Simulation summary

| formula | space group | case | theory | result |
|---|---|---|---|---|
| MgAl₃As₃Te | #31 | - | r²SCAN | energy of formation -0.65 eV per atom |
| MgSnP₂ | #115 | bands: hse06, direction: fastest, kelvin: 300, field: 20, length: 50 | ensemble Monte Carlo (on r2SCAN's valleys corrected by HSE06) | maximum drift velocity of electrons 1.61 10⁷ cm/s; field at which electrons reach 90% of their maximum velocity 19 kV/cm; fall of the electrons' velocity between the field of its maximum and twice that field 15 %; drift velocity of electrons at 20 kV/cm 1.47 10⁷ cm/s; mean energy of electrons at 20 kV/cm 0.116 eV; mean velocity of electrons over their first 50 nm at 20 kV/cm 1.32 10⁷ cm/s |
| B2F4 | P21/c | - | HSE06 | calculated band gap 6.76 eV |
| (112̄8)-oriented WSeS surface | #187 | - | r2SCAN+rVV10 | surface energy 1.20 J/m² |
| Cu₂Pt₄SiB₂S₁₀ | #17 | temperature: 300 | r²SCAN | share of the heat-carrying phonons' scattering that is by four-phonon collisions at 300 K by the Boltzmann equation in r2SCAN 5.9 %; free path beyond which half of the heat is carried at 300 K by the Boltzmann equation in r2SCAN 154.0 nm |
| CsK3O | P-3m1 | - | r²SCAN | density 1.83 g/cm³; energy above competing phases 53 meV/atom; cohesive energy 1.87 eV/atom; states at Fermi level 0.57 per eV per atom |
| BaCaTaN3 | Cc | - | r²SCAN | density 5.88 g/cm³; energy above competing phases 33 meV/atom; cohesive energy 5.77 eV/atom |
| Hf6MoZn5 | Cmmm | - | r²SCAN | net moment 0.00 μB per atom |
| Bi₂MnO₄ | #130 | - | r2SCAN+U | volume 16.2 Å³ per atom |
| Bi₂PdGeSb₂O₁₂ | #149 | - | HSE06 | calculated band gap 2.48 eV |
| TiSnO₄ | #51 | - | r2SCAN+U | energy of formation -2.57 eV per atom |
| (0001)-oriented Rb₃LuGe₂O₇ surface | #194 | - | r²SCAN | ionization potential 4.41 eV |
| MoRe₂B₆ | #63 | - | r²SCAN | bulk modulus 335 GPa |
| Cu₂ZnNiTe₄ | #121 | wavelength: 633, thickness: 10 | r2SCAN+rVV10, from the optical spectrum | plasma energy of the free electrons 2.38 eV |
| Cs₃Rb₅(SH)₄I₄ | #160 | - | r2SCAN+rVV10 | density 3.32 g/cm³; energy above competing phases 24 meV/atom; cohesive energy 2.94 eV/atom |
| Mg₃Sb₂ | #122 | - | HSE06 | calculated least direct gap 1.69 eV |